{"formula": "Bi monomer at an A step (square microfacet) on Al(111)", "xc": "r²SCAN+rVV10", "remark": "this method missed its lab check on barriers", "hopping activation energy on the upper side of the step, on the terrace [eV]": 0.176, "step-edge diffusion barrier (hopping along the step's foot) [eV]": 0.361, "hopping barrier for interlayer transport down the step, measured from the upper-edge site [eV]": 0.453, "EES (hopping), descent saddle relative to terrace saddle [eV]": 0.227, "step-descent barrier by exchange, from the upper step edge [eV]": 0.452, "excess energy of the exchange-descent transition state over the terrace-diffusion transition state [eV]": 0.226}